According to DFT (r2SCAN), monoclinic Ti4Mo2Al3 in #12 has a mean atomic volume of 16.0 Å^3/atom.
According to r2SCAN+rVV10, monoclinic Ba6PI3Br2 in #12 has a mean atomic volume of 38.4 Å^3/atom.
At the r2SCAN+rVV10 level, orthorhombic Cs2KAlBi2 in #72 shows a mean atomic volume of 42.1 Å^3/atom.
According to DFT (r2SCAN), rhombohedral CaPtAl4Ge2 in #166 has a mean atomic volume of 19.8 Å^3/atom.